Compound & Symmetry & Case & Functional & (V − V$_0$)/V$_0$ [%] \\
\hline
calcium dicarbide & I4/mmm, #139 & at 10 GPa & DFT (PBEsol) & -12.10 \\
Al1 N2 Y1 & P3m1, #156 & at 6 GPa & DFT (PBEsol) & -3.950 \\
alpha-titanium & - & at 1.5 GPa & DFT (PBEsol) & -1.219 \\
ordered AlP$_{0.5}$Sb$_{0.5}$ & P$\bar{4}$m2, #115 & at 2 GPa & DFT (PBEsol) & -2.758 \\
ordered Ga$_{0.5}$Al$_{0.5}$N & P4/mmm, #123 & at 20 GPa & DFT (PBEsol) & -6.707 \\
MAX-phase Ti$_2$CGe & - & at 12 GPa & DFT (PBEsol) & -6.050 \\
Au1 Ge1 Sc1 & P6$_3$mc, #186 & at 10 GPa & DFT (PBEsol) & -7.274 \\
matlockite-type BaFCl & P4/nmm, #129 & at 3 GPa & DFT (PBEsol) & -5.331 \\
wurtzite aluminium nitride & - & at 10 GPa & DFT (PBEsol) & -4.442 \\
Ti$_2$AlC MAX phase & - & at 15 GPa & DFT (PBEsol) & -8.229 \\
2H-carborundum & P6$_3$mc, #186 & at 3 GPa & DFT (PBEsol) & -1.300 \\
NaN3 & R-3m & at 5 GPa & r2SCAN meta-GGA & -12.54 \\
hcp Hf & P63/mmc & at 4.5 GPa & DFT (PBEsol) & -3.612 \\
brucite (MgH$_2$O$_2$) & - & at 6 GPa & r2SCAN+D3(BJ) & -7.427 \\
ε-tantalum(III) nitride & P$\bar{6}$2m, #189 & at 9 GPa & DFT (PBEsol) & -2.560 \\
B4 zinc monoxide & - & at 6 GPa & DFT (PBEsol) & -3.702 \\